Calculated properties

crystal; space group; case; functional; V/N [Å³/atom]
orthorhombic Nb₃Pd₄Si₄; Immm, No. 71; -; r2SCAN+rVV10; 15.1
hexagonal CeRhIn; P6̄2m, No. 189; +1.5% biaxial strain in the (0001) plane; PET-OMat-S (machine-learned potential); 22.4
tetragonal TaNi₄Al₅; P4/mmm, No. 123; +1.5% biaxial strain in the (001) plane; rMS-RPBEl; 13.0
InAsS4; I-4; -; PET-OMat-S (machine-learned potential); 28.1